Simulation summary

Compound; Space group; Theory; Reciprocal of the direction-averaged inverse hole effective mass [mₑ]
NaCd2InSe4; I-42m; HLE16; 0.710